crystal & case & method & remark & result \\
\hline
Ni-site Ru at the [1-10] symmetric tilt Σ3 (112) grain boundary in CsCl-type NiAl & substitutional at a Ni site 2.4 Å from the GB plane, one solute per 0.80 nm² & r2SCAN & not checked against measurements & bulk-to-segregation-site energy difference for the solute, substitutional in bulk NiAl as reference (negative = exothermic segregation) -0.09 eV \\
S_Ni substitutional defect at the coincidence-site interface of NiAl(110) and Ta-terminated WC-structured TaN(0001) & Γ = 1/1.51 atoms/nm², 13:20 interface supercell, twisted by 16.1°, TaN lattice strained 1.5% and -0.6% & RPBE & not checked against measurements; an idealized interface, with no sites tried inside the TaN & E_seg at the most stable segregation site, relative to a substitutional site in bulk NiAl (negative if bound) -1.92 eV \\
Si on the Al site at the coincidence interface between NiAl(110) and O-terminated α-quartz SiO2(0001) & Γ = 1/1.74 atoms/nm², 15:8 interface supercell, twisted by 30°, SiO2 lattice strained 2.9% and 0.8% & RPBE & not checked against measurements; an idealized interface, with no sites tried inside the SiO2; the partner has distorted & E_seg at the most stable segregation site, relative to a substitutional site in bulk NiAl (negative if bound) -0.50 eV \\